Computed values

[RPA@r2SCAN] TiTaNb2 (F-43m): energy of formation = 0.05 eV per atom
[DFT (PBEsol)] ordered Si0.5Ge0.25Sn0.25 (R3m), under 2 GPa: volume = 23.3 Å³ per atom
[DFT (r2SCAN)] CoZnSi (P21/m): density of states within about 0.2 eV of the Fermi level = 0.415 states/eV per atom, Drude plasma energy (mean over directions) = 3.796 eV, resistivity times mean free path, ρλ (mean over directions) = 15.13 10⁻¹⁶ Ω m²
[DFT (r2SCAN)] ordered InP0.75Sb0.25 (Pmm2) (remark: doubtful: the gap is so narrow that the bands may be inverted): mean electron mass = 0.04 electron masses
[evGW0@PBEsol] AgBSnO4 (I-4): calculated band gap = 2.77 eV
[DFT (r2SCAN)] KNa2Au3SbP (R3m): lattice constant a = 5.866 Å, lattice constant c = 20.06 Å, density = 6.907 g/cm³, mean distance to the nearest neighbour = 2.761 Å
[r2SCAN+D4] Cs2K3NaH4Cl2 (C2): mean electron mass = 0.61 electron masses
[TASK] MnNiSi4 (P4/mmm): calculated band gap = 0.00 eV
[hybrid DFT (HSE06)] Y2ZnNi3 (R-3m): lowest optical phonon at the zone centre (negative if imaginary) = 38.57 cm⁻¹
[DFT (r2SCAN)] ordered GaAs0.5Sb0.5 (Pmm2): bulk modulus = 61 GPa
[DFT (PBEsol)] YLuV2O8 (I-4): hole mass (harmonic mean over directions) = 2.048 m_e, shear modulus (Hill average) = 61.73 GPa, Young's modulus (Hill average) = 163.9 GPa, elastic constant C11 = 260.9 GPa, elastic constant C12 = 130.2 GPa
[DFT (PBEsol)] HfSi3C4 (Amm2): transverse speed of sound in a polycrystal = 4.014 km/s, elastic Debye temperature = 587.9 K
[PET-OMat-S (machine-learned potential)] LiYAuAl (F-43m): volume = 18.7 Å³ per atom
[PET-OMAD-S+D3(BJ) (machine-learned potential)] CdHg2Se2Te (Cmc21): energy of formation = -0.19 eV per atom
[DFT (LDA)] ordered LiCl0.5Br0.5 (P-4m2), under 0.5 GPa: mean electronic relative permittivity = 2.737, long-wavelength refractive index (mean over directions) = 1.655, birefringence (extraordinary less ordinary index) = -0.002
[AM05] ZrTi5O3 (P31m): density of states within about 0.2 eV of the Fermi level = 0.356 states/eV per atom